Simulation summary

When Mg3CdZn2O6 (P3m1) is calculated with r2SCAN meta-GGA, the softest optical mode frequency at q = 0 (negative if unstable) is 41.42 cm^-1, the lattice thermal conductivity (κxx + κyy + κzz)/3 at 300 K is 16.54 W/mK, the phonon thermal conductivity perpendicular to the c-axis at 300 K is 22.85 W/mK and the average κL at 300 K (isotopically pure) is 17.71 W/mK.
We ran DFT-LDA on Cu3Au-type Pd3Sn (+3% biaxial strain parallel to (110)) and found that its softest optical mode frequency at q = 0 (negative if unstable) is 93.44 cm^-1.
When RbNaMgO2 (#15) (+1.5% biaxial strain parallel to (001)) is calculated with r2SCAN+D3(BJ), the softest optical mode frequency at q = 0 (negative if unstable) is 59.84 cm^-1, the average electronic part of the relative permittivity is 2.832 and the directionally averaged long-wavelength refractive index is 1.683.
When Mg2ZnI6 (#12) is calculated with HSE06+D3, the softest optical mode frequency at q = 0 (negative if unstable) is 38.36 cm^-1.
When SnTe2 (#166) (lattice parameters set to TiTe2 values) is calculated with rVV10, the softest optical mode frequency at q = 0 (negative if unstable) is 69.57 cm^-1.
We ran rVV10 on ordered ZrSSe0.5Te0.5 (#156) (+1% biaxial strain parallel to (0001)) and found that its softest optical mode frequency at q = 0 (negative if unstable) is 25.99 cm^-1.
We ran rVV10 on MoSe2 (R-3m) and found that its softest optical mode frequency at q = 0 (negative if unstable) is 145.5 cm^-1.
When ordered Mg0.5Hg0.5S0.75Se0.25 (#156) is calculated with PET-OMat-S (machine-learned potential), the softest optical mode frequency at q = 0 (negative if unstable) is 23.31 cm^-1.
We ran SevenNet-0 (machine-learned potential) on Cd5Se4Te (R3m) and found that its softest optical mode frequency at q = 0 (negative if unstable) is 21.52 cm^-1.
We ran MACE-MPA-0 (machine-learned potential) on VCuAl (P4/nmm) and found that its softest optical mode frequency at q = 0 (negative if unstable) is 124.0 cm^-1.
When Sr2NH (P-3m1) is calculated with HISS+SOC, the softest optical mode frequency at q = 0 (negative if unstable) is 113.8 cm^-1.
We ran PET-OMat-S (machine-learned potential) on Al4NP2As (#160) (lattice parameters set to Ga4NP2As values) and found that its softest optical mode frequency at q = 0 (negative if unstable) is 70.51 cm^-1.
We ran vdW-DF-cx on NiO2 (#186) (+1.5% biaxial strain parallel to (0001)) (remark: doubtful: it relaxed to a cell whose proportions differ from the given one's by over 8%) and found that its softest optical mode frequency at q = 0 (negative if unstable) is 29.89 cm^-1.
When FeGe2 (I4/mcm) (+0.8% biaxial strain in the (110) plane) is calculated with SevenNet-0 (machine-learned potential), the softest optical mode frequency at q = 0 (negative if unstable) is -59.09 cm^-1.
When B3 BeS (-1% biaxial strain parallel to (110)) is calculated with HSE06 hybrid DFT, the softest optical mode frequency at q = 0 (negative if unstable) is 584.8 cm^-1.
We ran r2SCAN meta-GGA on ThCr2Si2-type SrCo2Si2 (I4/mmm) (+0.5% biaxial strain in the (001) plane) and found that its softest optical mode frequency at q = 0 (negative if unstable) is 153.6 cm^-1.